Sc3Al2N5 [Immm] by DFT-LDA → enthalpy of formation -1.91 eV per atom
(111)-oriented L12-ordered Au3Cu surface, 6.9 Å thick film by GGA-PBEsol → work function φ 5.24 eV
(11-20)-oriented ScTlS2 surface [P63/mmc], 9.3 Å thick film by HSE → electron affinity 2.57 eV
(010)-oriented Ta2O5 surface [Cmmm], 19.7 Å thick film by GGA-PBE → theoretical E_g 1.00 eV; vs observed: bulk Ta2O5 (phase not stated): band gap 4.2 eV (300 K)
(11-20)-oriented MoRu surface [P-6m2], 6.9 Å thick film by GGA-PBEsol → density of states N(E) averaged over approximately E_F ± 0.2 eV 1.154 states/eV per atom
LiPd2Sn [Fm-3m], Au at the Li position (AuLi), 1 out of 8 by r²SCAN → density of states N(E) averaged over approximately E_F ± 0.4 eV 0.386 states/eV per atom
Mg2SnSiN4 [I-4], Sb at the Si position (SbSi), 1 out of 4 by GGA-PBE → a-axis length 4.787 Å, c 9.092 Å, mean dopant–neighbour distance over the 4 closest atoms 2.045 Å, relative variation of the volume per atom 4.415 %
HfZrTi2O8 [Pmmm] by r²SCAN → mean nearest-neighbour (NN) distance of hafnium for a coordination number of 6 2.054 Å
Si6CN7 [Pm], closely spaced impurity pair by GGA-PBEsol → theoretical maximum bandgap in the neighbourhood of the Fermi energy 2.467 eV, theoretical energy gap between occupied and unoccupied states 0.266 eV
RuRhAl2 [P4/mmm] by GGA-PBEsol → a-axis length 4.197 Å, c 2.978 Å
(11-20)-oriented Al5PAs3Sb surface [R3m], 6.1 Å thick film by DFT-LDA (remark: doubtful: it includes the strain energy of another functional's geometry) → specific surface energy 0.93 J/m²
(11-20)-oriented Hg2STe surface [R3m], 4.4 Å thick film by GGA-PBEsol → specific surface energy 0.12 J/m²